triclinic Ni3K2Ge5O14 in P-1
functional: r2SCAN+U
total magnetic moment per atom: 0.00 Bohr magnetons per atom

double perovskite MnCoSm2O6
functional: r2SCAN+U
heat of formation: -2.84 eV atom⁻¹

cubic ordered W0.75Mo0.25 in Fm-3m
functional: DFT-r2SCAN
bulk elastic modulus: 309 GPa

tetragonal Sc2Ba3O6 in I4/mmm
functional: DFT-r2SCAN
heat of formation: -3.33 eV atom⁻¹

rhombohedral Te4O9 in R-3
functional: HSE06+D3
calculated band gap: 3.72 eV

monoclinic GaMnCuSe3 in Cm
functional: DFT-HSE06
calculated band gap: 1.43 eV

monoclinic SnGe2O6 in C2/c
functional: AMSET without the carriers' screening of phonons (r2SCAN's bands fitted to HSE06's, with spin-orbit coupling)
ratio of POP to total scattering rate for holes in the pristine crystal at T = 900 K: 97 %
ratio of the maximum p-type power factor along the best axis to the worst-axis power factor at the same carrier concentration (AMSET, 900 K): 3.1
p-type PF_max (AMSET, best axis, 900 K): 1.2 μW/(cm K²)
AMSET-predicted p-type electrical conductivity at a carrier density of 10¹⁹ cm⁻³ and T = 900 K: 0.00 S/cm
AMSET carrier mobility at a p-type doping level of 10¹⁹ cm⁻³ and T = 900 K: 0.0 cm² V⁻¹ s⁻¹

tetragonal BeCdSi2N4 in I-4, (100)-oriented surface
functional: DFT-r2SCAN
surface energy per unit area: 2.33 J/m2